Formula & Space group & Case & Theory & Remark & Result \\
\hline
GaZn$_{3}$AgS$_{5}$ & P1, triclinic & - & DFT (r2SCAN) & signs depend on the cell's orientation & piezoelectric strain constant d31 0.1 pC/N; piezoelectric strain constant d32 -0.1 pC/N; piezoelectric strain constant d33 0.0 pC/N; piezoelectric strain constant d34 -0.1 pC/N; piezoelectric strain constant d35 4.6 pC/N; piezoelectric strain constant d36 -0.1 pC/N \\
TeSO4 & Ima2 & electrons & r2SCAN + spin-orbit coupling & - & max. power factor/τ (T = 300 K) 15 ×10¹⁰ W/(m K² s); max. power factor/τ (T = 600 K) 30 ×10¹⁰ W/(m K² s); max. power factor/τ (T = 900 K) 41 ×10¹⁰ W/(m K² s) \\
B2 RuHf & - & - & r2SCAN + spin-orbit coupling & The undoped crystal's own electrons and holes change the coefficient by 10 μV/K or more up to 10²¹ per cm³ at 300 K, up to 10²¹ at 600 K and up to 10²¹ at 900 K, and the second set's often at heavier doping and lower temperature too. Those values hang on the overlap, and on giving electrons and holes the same relaxation time & undoped electrical conductivity over relaxation time at room temperature 330 ×10¹⁸ per Ω m s; undoped electrical conductivity over relaxation time at 600 K 340 ×10¹⁸ per Ω m s; undoped electrical conductivity over relaxation time at 900 K 340 ×10¹⁸ per Ω m s \\
Sr$_{6}$ScCrB$_{6}$O$_{18}$ & R$\bar{3}$, rhombohedral & - & r2SCAN+U and HSE06 & - & frequency ω of the strongest infrared-active mode 1196 cm⁻¹; IR intensity of the most intense mode 7902 km/mol; sum of IR intensities 25502 km/mol; maximum polar-mode LO frequency ω$_{LO}$ 1349 cm⁻¹ \\
KLuS2 & R-3m & at 300 K & DFT (r2SCAN) & - & κ-weighted median phonon group velocity for transport along the most conductive direction 1.6 km/s; median τ of heat-carrying phonons along the κ$_{max}$ direction 12 ps \\
V$_{2}$Tm$_{2}$O$_{7}$ pyrochlore & - & - & r2SCAN+U & - & one-dimensional rms displacement of Tm atoms at 298 K 0.091 Å; one-dimensional rms displacement of V atoms at 298 K 0.076 Å; one-dimensional rms displacement of O atoms at 298 K 0.080 Å \\
BiNbO4 & Cmc21 & electrons & r2SCAN + spin-orbit coupling & - & Seebeck coefficient at room temperature and a carrier concentration of 1e+18 cm⁻³ -495 μV/K; Seebeck coefficient at room temperature and a carrier concentration of 1e+19 cm⁻³ -300 μV/K; Seebeck coefficient at room temperature and a carrier concentration of 1e+20 cm⁻³ -132 μV/K; Seebeck coefficient at room temperature and a carrier concentration of 1e+21 cm⁻³ -25 μV/K \\
CsKNiC$_{4}$N$_{4}$ & C2/c, monoclinic & - & DFT (r2SCAN) & - & static relative permittivity 5.6 \\